Calculated properties

AgCoF4 (Cmmm) by mTASK (remark: not the ground state) -> maximum local spin moment 3.277 Bohr magnetons
MnZnF4 (Pnc2) by LDA+U (remark: not the ground state) -> maximum local spin moment 4.673 Bohr magnetons